Simulation summary

O DB back-bonded to one Si near SiO2/Si(111), structure model 2, at a depth of 0.7 Å in amorphous SiO2 from interface 2
functional: DFT-HSE06
remark: one site in one model; this method missed its lab check
(0/-1) charge transition level above the Si VBM: 0.25 eV
EC − Et (0/-1, Si): 0.87 eV
0/-1 trap level above the valence band edge of amorphous SiO2: 3.86 eV
separation between the amorphous SiO2 conduction-band edge and the 0/-1 trap level, EC − Et: 3.61 eV